Calculated properties

When thermal ALD of ruthenium on the Ru(0001) surface by alternating exposures to first Ru(1,5-cyclooctadiene)(CO)3 and then H2O (doses: 10 Pa for 2 s then 100 Pa for 10 s, with 5 s purges, cod: 1,5-cyclooctadiene) is calculated with a mean-field microkinetic model on optB88-vdW//rev-vdW-DF2 (worse than guessing on published processes) (remark: this model missed its lab check; the model has no sink for the precursor's carbon, so any that stays limits growth; no growth of Ru, with solid C favoured; that may be false, as this functional puts deposition too far uphill), the net growth per cycle (GPC) of Ru at 100 °C is 0.00 atoms/nm², the net growth per cycle (GPC) of Ru at 200 °C is 0.00 atoms/nm² and the net growth per cycle (GPC) of Ru at 300 °C is 0.00 atoms/nm².